First-principles data

Compound & Symmetry & System & Theory & Remark & Result \\
\hline
Pd$_2$AuIn & P4/mmm & neutral C at an interstitial site, 32-atom cell, from the pure elements & r2SCAN-L & doubtful: it includes the strain energy of another functional's geometry & defect formation energy 3.66 eV \\
LiTl2FeF6 & Fm-3m & neutral Tl vacancy, 40-atom cell & r2SCAN & doubtful: the moment doesn't fit the electron count, so bands are partly filled on this k-mesh & net spin moment of the cell 19.58 μB; largest spin moment on one atom 4.162 μB \\
MgV$_2$O$_4$ & I4$_1$/amd & - & PBEsol+DMFT & - & largest lasting moment of a d shell in the paramagnet 1.922 μB; largest instantaneous moment of a d shell 2.140 μB \\
WPt$_9$In$_2$ & P4/mmm & neutral In vacancy defect, 24-atom cell, from the pure elements & HSE06 & doubtful: it includes the strain energy of another functional's geometry & defect formation energy 3.18 eV \\
HgZnSeTe & R3m & neutral Hg vacancy defect (next to 3 Se and 1 Te), 32-atom cell, from the pure elements & MACE-MPA-0 (machine-learned potential) & - & defect formation energy 0.77 eV \\
La$_4$YGa$_5$ & P4/mmm & (110) slab, 5.2 Å film & r2SCAN & doubtful & density of states within about 0.2 eV of the Fermi level 0.652 states/eV per atom \\
Ba$_2$NiSbO$_6$ & Fm$\bar{3}$m & - & LDA & - & computed band gap 0.00 eV \\
Y2Cu4AlGe3 & C222 & - & r2SCAN & - & lattice constant a 5.674 Å; lattice constant b 5.681 Å; lattice constant c 10.31 Å \\
Cu$_8$P & I4/mmm & (100) slab, 3.8 Å film & PBEsol & - & density of states within about 0.2 eV of the Fermi level 0.432 states/eV per atom \\
CaS$_2$C$_2$O$_6$F$_6$ & R$\bar{3}$ & ultrathin sheet, 2 layers & HSEsol & - & electron affinity 0.85 eV \\
GeBi$_2$Se$_4$ & R$\bar{3}$m & ultrathin sheet, 1 layer & TASK & - & electron affinity 4.31 eV \\
Sc$_3$In & Pm$\bar{3}$m & Zn dopant on an In site, 1 in 8 & SevenNet-0 (machine-learned potential) & - & substitution energy 0.85 eV \\